RPBE on r2SCAN geometries predicts that P at an Nb site in a-Ni₆₀Nb₄₀ (mean over sites) (remark: the same calculation in r2SCAN missed its lab check; a learned potential made the glass; some hops differ from the host atom's; only 1 site gave a value; sites were chosen for an easy hop of the host's atom) has a Q − Q_self for the vacancy hop, with Nb as the self-diffusing atom (barrier difference less binding) of -0.62 eV. PBEsol on r2SCAN geometries predicts that Sn at an Nb site in a-Ni₆₀Nb₄₀ (mean over sites) (remark: the same calculation in r2SCAN missed its lab check; a learned potential made the glass; only 1 site gave a value; sites were chosen for an easy hop of the host's atom) has a Q − Q_self for the vacancy hop, with Nb as the self-diffusing atom (barrier difference less binding) of -0.39 eV.